{"compound": "α-cristobalite SiO2(101) slab with single (Q3) silanols at a coverage of 4.9 nm⁻²", "system": "C atom (in C8H19MoN2; bonded to 3 H and C; one of 6 alike) of the adsorbed product of the step O-Mo(NtBu)2(NMe2)* → O-MoH(NtBu)2* + MeN=CH2 (earlier: Mo(NtBu)2(NMe2)2 binds at O-H and loses NMe2 as HNMe2), adsorbed at an areal density of 0.61/nm²", "method": "r2SCAN ΔSCF on r2SCAN+rVV10 geometries", "remark": "its lab check passed, but had no case like this; the product may have lower forms", "C 1s XPS binding energy referred to the vacuum level of the surface before adsorption and calibrated to a single measured peak [eV]": 289.99}
{"compound": "pristine (0001) facet of α-phase Al2O3", "system": "C atom (in C2H5Al; bonded to 2 H, C and Al) of reacted AlEt3 (split into C2H5Al (on O) and 2 × C2H5 (on Al)), adsorbed at an areal density of 0.73/nm²", "method": "HSE06 ΔSCF on r2SCAN+rVV10 geometries", "remark": "its lab check passed, but had no case like this; other products may be lower", "C 1s XPS binding energy referred to the vacuum level of the surface before adsorption and calibrated to a single measured peak [eV]": 288.13}
{"compound": "monoclinic HfO2(-111) hydroxylated to 2.3 bridged and 2.3 terminal OH groups/nm²", "system": "C atom (bonded to H, 2 C and Hf; one of 8 alike) of intact adsorbed Hf(MeCp)2Me(OMe), adsorbed at an areal density of 0.76/nm²", "method": "HSE06 ΔSCF on r2SCAN+rVV10 geometries", "remark": "its lab check passed, but had no case like this", "C 1s XPS binding energy referred to the vacuum level of the surface before adsorption and calibrated to a single measured peak [eV]": 289.64}
{"compound": "(0001) face of ruthenium with 25% of its hcp hollows filled by oxygen in a 2×2 superstructure", "system": "C atom (bonded to 3 H and N; one of 8 alike) of intact adsorbed Ti(NMe2)4, adsorbed at an areal density of 0.99/nm²", "method": "RPBE ΔSCF on r2SCAN+rVV10 geometries", "remark": "its lab check passed, but had no case like this", "C 1s binding energy (referenced to the Fermi level, calibrated to one measured line) [eV]": 285.18}